First-principles data

compound & symmetry & case & method & remark & formation energy [eV] \\
\hline
TiIrSi2 & P21/m & neutral Ir-on-Si antisite (6-fold site), 32-atom cell, from the pure elements & DFT-r2SCAN & - & 0.15 \\
diamond (C) & - & C$_\text{i}^{×}$, 54-atom supercell, elemental reference states & AIREBO (force field) & - & 12.20 \\
GaAl$_2$Sb$_3$ & P3m1 & V$_\text{Ga}^{×}$, 24-atom supercell, elemental reference states & r²SCAN+D3(BJ) & doubtful: it includes the strain energy of another functional's geometry & 2.62 \\
zincblende GaAs & - & V$_\text{As}^{×}$, supercell of 32 atoms, under arsenic-rich conditions & DFT-PBEsol & - & 3.31 \\
Ti2SiGe & P21/m & neutral Ti vacancy (site 4 of 4), 32-atom cell, from the pure elements & DFT (LDA) & doubtful: it includes the strain energy of another functional's geometry & 2.77 \\
Ta$_3$Ti & Fm-3m & V$_\text{Ti}^{×}$, supercell of 32 atoms, under titanium-rich conditions & PET-OMAD-S (machine-learned potential) & - & 2.72 \\
Cs$_2$SnI$_6$ double perovskite & - & Sn$_\text{i}^{×}$, 36-atom supercell, elemental reference states & DFT-PBE & - & -0.69 \\
BiSb$_3$Se$_6$ & - & V$_\text{Se}^{×}$ (site 4 of 6) in a sheet, 20-atom supercell, elemental reference states & DFT (LDA) & - & 1.86 \\
SnO$_2$ & Pbca & V$_\text{Sn}^{×}$, supercell of 48 atoms, under tin-rich conditions & DFT-PBEsol & - & 12.18 \\
HfZr$_3$O$_8$ & I-42m & Zr$_\text{i}^{×}$, 24-atom supercell, elemental reference states & SevenNet-l3i5+D3(BJ) (machine-learned potential) & - & 3.30 \\
SnSi$_2$Ge$_3$ & P3m1 & Sn$_\text{Ge}^{×}$ (site 1 of 6), 48-atom supercell, elemental reference states & DFT (LDA) & - & 0.22 \\
Pb2SnI6 & P-3m1 & neutral Sn vacancy, 36-atom cell, from the pure elements & DFT-PBEsol & doubtful: it includes the strain energy of another functional's geometry & 2.37 \\